Calculated properties

Q: What does transition-state theory on PBEsol with r2SCAN+rVV10's prefactor give for a single Cr adatom at a close-packed step on vicinal Au(100) (remark: the same calculation in r2SCAN+rVV10 missed its lab check on barriers)?
A: The step-down hop rate per path at 25 °C is 3.4e-05 s⁻¹, the step-down hop rate per path at 100 °C is 0.092 s⁻¹, the step-down hop rate per path at 250 °C is 770 s⁻¹ and the step-down hop rate per path at 400 °C is 110000 s⁻¹.